DFT results

1. low-density amorphous structure of InGaZnO4 at 5.24 grams per cubic centimetre, O atom (bonded to 2 Ga and 1 Zn; 3.18 Å from the defect) at interstitial H (charge -1; as H on metal; nearest metals Zn at 1.6 Å, Zn at 1.8 Å, Zn at 3.3 Å, Ga at 3.4 Å and Ga at 3.7 Å): r²SCAN (remark: not checked against measurements; a learned potential made the glass; usually not the lowest form at this charge; without the cell's charged background, about 0.2 eV higher per unit of positive charge; with the core hole its sign may differ) initial-state O 1s core-level shift (CLS) from the mean O binding energy in the defect-free film 0.37 eV, initial-state ΔBE(O 1s) vs. the same atom without the defect 0.07 eV